formula, space group, case, theory, remark, ⁶⁹Ga isotropic hyperfine coupling [MHz], Ga-69 dipolar hyperfine constant A_dip (A∥ = A_iso + 2A_dip) [MHz]
wurtzite GaN, P63mc, "W on Ga's site, charge +1, spin 1, about C3v symmetry, nucleus: Ga with 4 N at 1.93 to 1.98 Å, 3.24 Å from the atom with the most spin, mean of 6 alike", HSE, the isotropic part lacks core polarization, 54.3, 2.65